DFT results

trigonal In4PAsSb2 [P3m1], -0.75% (0001) biaxial strain; MACE-MPA-0+D3(BJ) (machine-learned potential); strain energy 1.054 meV/atom; average in-plane stress (tensile positive) -0.736 GPa